r2SCAN+rVV10 predicts that wurtzite AlN with 33.3% Lu on the cation sublattice (zero stress, one Al32Lu16N48 special quasirandom structure (SQS)) has a mean Z* of Al normal to the c axis of 2.63 e, a mean Z*_∥(Al), parallel to c of 2.75 e, a mean Z* of Lu normal to the c axis of 2.85 e, a mean Z*_∥(Lu), parallel to c of 3.14 e, a mean Z* of N normal to the c axis of -2.70 e and a mean Z*_∥(N), parallel to c of -2.88 e.